Simulation summary

At the GGA-PBEsol level, Pt$_2$PdIrSi$_4$ (Pm, monoclinic) (on the lattice of Pt2PdNiSi4) shows a mean distance to the nearest neighbour of 2.392 Å and a mean distance from the Ir site to its 10 nearest neighbours of 2.598 Å. According to GGA-PBEsol, WSiC$_2$ (P3m1, trigonal) (+4.5% shear strain between [11-20] and [1-100]) has a mean distance to the nearest neighbour of 1.915 Å, a shortest distance from W to its first shell of neighbours of 1.976 Å and a longest distance from W to its first shell of neighbours of 2.097 Å.